Calculated properties

compound  case  functional  remark  thermodynamically stable charge state with EF at the valence band maximum of amorphous InGaZnO4 [e]
N-decorated O vacancy near the interface of amorphous SiO2 on amorphous InGaZnO4 (interface model 2)  a-InGaZnO4 side of interface 2, d = 1.3 Å  HISS  one site in one model; shallow levels aren't counted; the defect moves or rebonds away from this site; includes a wider rearrangement of the stack; a more oxidized form may be more stable  5